Computed values

Ti2Ta3Nb3 in Immm / DFT (r2SCAN) / average volume per atom: 17.8 Å³ per atom